DFT results

[DFT-PBEsol] scandium tungsten carbide (ScWC) (space group Imma): shear modulus G = 83 GPa, modulus of elasticity = 213 GPa
[DFT-PBEsol] zirconium tantalum aluminum carbide (Zr3Ta2AlC) (space group Fd-3m): shear modulus G = 56 GPa, modulus of elasticity = 150 GPa
[DFT-r2SCAN] Ni2RuMoRe2O11F (space group Amm2): shear modulus G = 92 GPa, modulus of elasticity = 241 GPa
[DFT-r2SCAN] lutetium magnesium oxide (Lu2Mg2O5) (space group Cmcm): shear modulus G = 93 GPa, modulus of elasticity = 232 GPa
[DFT-r2SCAN] intermetallic Mn7Ni8Al5 (space group I4/mmm): shear modulus G = 63 GPa, modulus of elasticity = 157 GPa
[DFT-r2SCAN] Ba1 Hf1 Nb1 O6 Sr1 (space group F-43m): shear modulus G = 96 GPa, modulus of elasticity = 245 GPa
[DFT-r2SCAN] calcium palladium silicide (CaPd2Si2) (space group I4/mmm): shear modulus G = 47 GPa, modulus of elasticity = 125 GPa
[r2SCAN+rVV10] Cd2SiAs2Br2 (space group I-42d): shear modulus G = 15 GPa, modulus of elasticity = 40 GPa